Compound & Case & Method & Remark & Ea relative to separately adsorbed reactants [eV] \\
\hline
cyclo[CH(O)CHCHCHCH]* + O* → cyclo[CCH(O)CHCHCH]* + OH* on Ru(10-15) & - & rev-vdW-DF2 & this method missed its lab check & 1.56 \\
reaction IrF* + H* → Ir* + HF* on Ir(211) & - & RPBE//rev-vdW-DF2 & the saddle is only one stage's, and another may be higher; DFT didn't follow the whole path & 1.44 \\
the reaction MoCl4* + H* → MoCl3* + HCl* on Mo(110) precovered with 10.7 H per nm² & 1.12 nm² cell & RPBE//rev-vdW-DF2 & it may split as it lands; the barrier may be too high, as the path starts above the reactants' lowest state; only an estimate, as no saddle converged & 2.38 \\
the reaction Rh(hfac)(CO)2* + O* → Rh(CO)2* + CF3C(O)2CHC(CF3)O* on Rh(111) & hfac: hexafluoroacetylacetonate & r2SCAN+rVV10//rev-vdW-DF2 & the same calculation in rev-vdW-DF2 missed its lab check; the saddle is only one stage's, and another may be higher; DFT didn't follow the whole path; the slab's lower magnetic state isn't used & 1.33 \\